Calculations on the reactant complex of the gas-phase ligand exchange SiH3N(CH3)2 + BH3 → SiH4 + BH2N(CH3)2 (singlet) with ωB97X-D3(BJ) yield an entropy at 298 K and 1 bar relative to the separated reactants of -163.7 J/(mol K) and a total Hirshfeld charge on the first reactant's atoms of 0.38 e.

With r2SCAN+rVV10, we obtain for the 180° ferroelectric domain wall parallel to (010) in the polar orthorhombic (Pca2_1) phase of ZrO2 (locally Pbca wall with reversed tetragonal pattern and polar layers in register, biaxial strain +1% across the polar axis) (remark: not checked against measurements) a wall energy of -1 mJ/m², a barrier for the whole wall to move one step (with oxygen crossing the cation plane) of 197.7 mJ/m², a field that removes the barrier for the whole wall to move at 0 K (with oxygen crossing the cation plane) of 12 MV/cm, a change in polarization across the wall (with oxygen crossing the cation plane) of 135.7 μC/cm² and an expansion across the wall of -4 pm.

Calculations on Ru(EtCp)2 adsorbed on Ru(0001) precovered with 1.3 (EtCp) per nm² (1.59 nm² cell) with optB88-vdW//rev-vdW-DF2 (remark: the same calculation in rev-vdW-DF2 missed its lab check on clean surfaces) yield an adsorption energy (negative if bound) of -1.27 eV and a change in adsorption energy from the clean surface (positive if weaker) of 0.19 eV.

Calculations on the reaction MoO2Br2* → MoO2Br* + Br* on Mo(110) precovered with 23.2 B per nm² (1.12 nm² cell) with RPBE//rev-vdW-DF2 (remark: the reactant is unbound in this method, so this means little) yield an activation barrier from the adsorbed reactant of 0.45 eV.

With r2SCAN+rVV10, we obtain for the etch step (*Si)2(*SiH)Si(OCH3) + H2O(g) → (*Si)2Si(OCH3)(OH) + *SiH2 (H2O breaking the Si-Si dimer bond) on H-terminated Si(100)-(2×1) (one H per dimer atom) (1.18 nm² surface cell) (remark: its k-points omit Γ, so the gap may be too wide) a highest occupied level of the slab (before the step, relative to vacuum) of -5.19 eV and a lowest unoccupied level of the slab (before the step, relative to vacuum) of -3.55 eV.

With r2SCAN+rVV10, we obtain for the reaction MgH* + F* → Mg vacancy + MgHF(g) at a top Mg atom (originally bonded to 5 F) on MgF2(110) (1.58 nm² surface cell) (remark: not checked against measurements; a state may be metastable) a desorption energy of the etch product of 5.28 eV.

Calculations on substitutional Mg on the Si site 0.6 Å below the Ni-terminated δ-Ni2Si(100) surface (crystal axes b, a, c in order of increasing length) with RPBE on rescaled rev-vdW-DF2 geometries (remark: the same calculation in rev-vdW-DF2 missed its lab check on pure metals) yield a segregation energy (from the like site 3.5 Å deep, negative if this site is favored) of -0.01 eV.

With HSE06-D3(BJ)//r2SCAN+rVV10, we obtain for the reaction [C6H6N]* + Ru(tmm)(CO)3 → [C6H6N]Ru(tmm)(CO)2* + CO (Ru(tmm)(CO)3 = tricarbonyl(trimethylenemethane)ruthenium) at a full inhibitor layer of aniline (bound by aniline + OH* → C6H6N* + H2O; 3.9 per nm²), less one molecule per cell, on amorphous Ta2O5 with 4.7 OH per nm² (1.27 nm² cell) (remark: not checked against measurements; one patch of a glass that a learned potential made; the slab has a lower form) a reaction energy (from the separated reactants to the adsorbed products) of 1.38 eV and a reaction energy (from the separated reactants to the separated products) of 1.53 eV.

With hybrid DFT (HSE06), we obtain for a calcium dopant on a boron site in h-BN (each chemical potential set to the energy per atom of the pure element) (remark: not checked against measurements) a formation energy with Fermi level in mid gap of 5.88 eV, a most stable charge with Fermi level in mid gap of -1 e, a formation energy with Fermi level at valence band top (charge +1) of 5.04 eV, a formation energy with Fermi level at valence band top (charge 0) of 6.34 eV and a formation energy with Fermi level at valence band top (charge -1) of 8.64 eV.

With r2SCAN ΔSCF, we obtain for a fluorine dopant on an oxygen site next to a magnesium dopant on a silicon site in low quartz (SiO2) (charge -1, atom: Mg with 3 O at 1.84 to 1.86 Å and 1 F at 2.04 Å, part of the defect) (remark: such values missed their lab check, which had only other elements; the frozen core may make Mg's shifts 10 to 20% too large) a core-level Mg 2p binding-energy shift (relative to Mg on Si's site at charge -2) of 1.88 eV, an initial-state part of the Mg 2p shift (relative to Mg on Si's site at charge -2) of 1.78 eV and a final-state (screening) part of the Mg 2p shift (relative to Mg on Si's site at charge -2) of 0.10 eV.

With DFT (LDA), we obtain for sphalerite-type GaN with Ca and Si occupying 12.5% and 12.5% of the cation sublattice, respectively (no applied stress, one SQS realization with cell contents Ga36Ca6Si6N48) (remark: not checked against measurements) an energy relative to the wurtzite phase of -6.5 meV per formula unit.

Calculations on the gas-phase dissociative electron attachment e⁻ + SiBr(OMe)2 → SiBr(OMe)⁻ + OCH3 with ωB97M-V//ωB97X-D3(BJ) (remark: not checked against measurements) yield a thermochemical threshold energy at 0 K of 2.19 eV.